Simulation summary

With r²SCAN, we obtain for a Ga atom (neighbours O at 1.81, 1.85, 1.98 and 2.30 Å; H at 1.66 Å; nearest metal In at 3.26 Å; 1.66 Å from the defect) at an O vacancy holding one H (charge -1; as H on metal; the missing O was bonded to 2 In, 1 Ga and 1 Zn; nearest metals Zn at 1.8 Å, Ga at 2.0 Å, In at 2.2 Å, In at 2.6 Å and In at 3.3 Å) in a-InGaZnO (In:Ga:Zn = 3:2:1) (remark: such values missed their lab check; a learned potential made the glass; it may ionize in a larger cell; metals trap two of the electrons, and in HSE06 such forms are almost never as stable as charge +1; includes a lasting rearrangement of the glass) a ⁷¹Ga QCC (C_Q) of -21.2 MHz and a ηQ of 0.80.

Calculations on a Ga atom (bonded to 5 O; 3.25 Å from the defect) at an O vacancy (charge +2; the missing O was bonded to 3 In; nearest metals In at 2.7 Å, In at 2.7 Å, Ga at 2.8 Å, In at 2.9 Å and In at 3.2 Å) in amorphous ternary oxide containing indium and gallium in a mole ratio of 1 to 1 with HSE06 on r2SCAN geometries (remark: such values missed their lab check; a learned potential made the glass) yield a ⁷¹Ga QCC (C_Q) of -18.2 MHz.

With r²SCAN, we obtain for a Ga atom (bonded to 5 O; 3.95 Å from the defect) at an O vacancy with one H 2.2 Å away (charge -1; as H on metal; the missing O was bonded to 3 Ga; the metals nearest to the vacant site are Ga at 1.5 Å, Ga at 1.6 Å, Ga at 2.2 Å, In at 3.2 Å and Ga at 3.4 Å) in amorphous ternary oxide containing indium and gallium in a mole ratio of 1 to 5 (remark: such values missed their lab check; a learned potential made the glass; metals trap two of the electrons, and in HSE06 such forms are almost never as stable as charge +1) a ⁷¹Ga QCC (C_Q) of -20.5 MHz and a ηQ of 0.35.

Calculations on a Ga atom (bonded to 5 O at 1.85 to 2.11 Å) in a-InGaZnO (In:Ga:Zn = 1:4:1) (defect-free, quenched sample 5) with LAK on r2SCAN geometries (remark: such values missed their lab check; a learned potential made the glass) yield a ⁷¹Ga QCC (C_Q) of 13.9 MHz.

Calculations on a Ga atom (bonded to 5 O at 1.89 to 2.08 Å) in Ga2O3 in the amorphous state (defect-free, quenched sample 5) with r2SCAN with semicore states (remark: such values missed their lab check; a learned potential made the glass) yield a ⁷¹Ga QCC (C_Q) of -17.7 MHz.

With HSE06 on r2SCAN geometries, we obtain for a Ga atom (bonded to 5 O; 3.45 Å from the defect) at interstitial H (charge +1; as a hydroxyl; nearest metals Ga at 2.4 Å, Ga at 2.5 Å, Zn at 2.5 Å, Ga at 2.6 Å and Ga at 3.4 Å) in amorphous ternary oxide containing gallium and zinc in a mole ratio of 2 to 1 (remark: such values missed their lab check; a learned potential made the glass; includes a lasting rearrangement of the glass) a ⁷¹Ga QCC (C_Q) of 10.0 MHz.

Calculations on a Ga atom (with a share of the trapped electrons; neighbours O at 1.89, 1.89 and 1.94 Å; nearest metal In at 2.81 Å; 1.58 Å from the defect) at an O vacancy with one H 2.5 Å away (charge -1; as H on metal; the missing O was bonded to 3 In and 1 Ga; the metals nearest to the vacant site are Ga at 1.6 Å, In at 2.1 Å, In at 2.2 Å, In at 2.4 Å and In at 3.6 Å) in a-InGaZnO (In:Ga:Zn = 10:1:1) with r²SCAN (remark: such values missed their lab check; a learned potential made the glass; the structure isn't a minimum in HSE06; metals trap two of the electrons, and in HSE06 such forms are almost never as stable as charge +1; the sign means little, as η is near 1) yield a ⁷¹Ga QCC (C_Q) of -16.4 MHz and a ηQ of 0.93.

With LAK on r2SCAN geometries, we obtain for a Ga atom (bonded to 4 O; 3.66 Å from the defect) at interstitial H (charge -1; as a hydroxyl; nearest metals Zn at 2.2 Å, Ga at 2.5 Å, Zn at 2.5 Å, Zn at 2.7 Å and Ga at 3.0 Å) in amorphous ternary oxide containing gallium and zinc in a mole ratio of 1 to 1 (remark: such values missed their lab check; a learned potential made the glass; metals trap two of the electrons) a ⁷¹Ga QCC (C_Q) of 17.1 MHz.